r²SCAN run on bixbyite diindium trioxide, F dopant on an O site next to an O monovacancy, net charge +1 e (remark: such values missed their lab check, which had only other elements) finished: initial-state ΔBE(In 3d) vs. defect-free crystal (single atom at r = 1.3 Å from defect center) = 0.89 eV, In 3d BE(defective) − BE(pristine), initial state only, 2-atom mean for the lower-valued of 2 kinds of site at 3.0 Å from the defect centre = 0.59 eV, mean In 3d BE shift vs. defect-free bulk in the initial-state approximation (2 atoms 3.0 Å from the defect centre, higher-valued of 2 groups at this distance) = 0.64 eV, initial-state ΔBE(In 3d) vs. defect-free crystal (single atom at r = 3.7 Å from defect center) = 0.55 eV, initial-state ΔBE(In 3d) vs. defect-free crystal (single atom at r = 3.9 Å from defect center) = 0.62 eV
r²SCAN run on InGaZnO4 (space group P2/m), N on O's site next to Sn on In's site, Ga and Zn ordered in rows, charge 0, on the O site with 1 Ga at 1.94 Å and 3 In at 2.21 to 2.23 Å and the In site with 6 O at 2.17 to 2.23 Å (remark: such values missed their lab check, which had only other elements) finished: In 3d core-electron binding energy shift ΔCEBE referenced to defect-free bulk (initial-state model, mean of 2 atoms at a distance of 2.6 Å from the defect centre) = -0.12 eV, initial-state ΔBE(Ga 2p) vs. defect-free crystal (single atom at r = 2.6 Å from defect center) = -0.18 eV, In 3d core-electron binding energy shift ΔCEBE referenced to defect-free bulk (initial-state model, mean of 2 atoms at a distance of 3.5 Å from the defect centre) = 0.11 eV, In 3d core-electron binding energy shift ΔCEBE referenced to defect-free bulk (initial-state model, mean of 2 atoms at a distance of 4.2 Å from the defect centre) = 0.15 eV
r²SCAN run on zinc-blende InP (space group F-43m), vacancy of In next to a vacancy of P, charge -2 (remark: such values missed their lab check, which had only other elements; one k-point can split like atoms by about 0.3 eV) finished: In 3d core-electron binding energy shift ΔCEBE referenced to defect-free bulk (initial-state model, mean of 2 atoms at a distance of 2.8 Å from the defect centre) = 0.06 eV, P 2p core-electron binding energy shift ΔCEBE referenced to defect-free bulk (initial-state model, mean of 3 atoms at a distance of 2.9 Å from the defect centre) = -1.03 eV, initial-state ΔBE(In 3d) vs. defect-free crystal (single atom at r = 3.4 Å from defect center) = 0.33 eV, P 2p core-electron binding energy shift ΔCEBE referenced to defect-free bulk (initial-state model, mean of 2 atoms at a distance of 4.1 Å from the defect centre) = -0.34 eV, In 3d core-electron binding energy shift ΔCEBE referenced to defect-free bulk (initial-state model, mean of 3 atoms at a distance of 4.2 Å from the defect centre) = -0.66 eV, indium 3d initial-state core-level shift (CLS) in binding energy with respect to the pristine crystal, for the one atom with the lower value among 2 inequivalent types 4.3 Å from the center of the defect = -0.69 eV
r²SCAN run on CuAu-I ordered InGaAs2 (space group P-4m2), Zr on Ga's site, In and Ga in alternate (001) planes (the real alloy is mostly random), charge +1 (remark: such values missed their lab check, which had only other elements; one k-point can split like atoms by about 0.3 eV) finished: In 3d core-electron binding energy shift ΔCEBE referenced to defect-free bulk (initial-state model, mean of 8 atoms at a distance of 4.2 Å from the defect centre) = 0.28 eV, Ga 2p core-electron binding energy shift ΔCEBE referenced to defect-free bulk (initial-state model, mean of 3 atoms at a distance of 4.2 Å from the defect centre) = 0.23 eV